Computed values

crystal  space group  system  functional  result
B1 Ca2 Ir1  R3m, No. 160  (011̄8)-oriented surface  r2SCAN+rVV10  surface energy per unit area 1.07 J/m^2
Ag1 Cd2 Ga1 Te4  I4̄2m, No. 121  -  r2SCAN  ion-clamped dielectric constant (r²SCAN) 8.51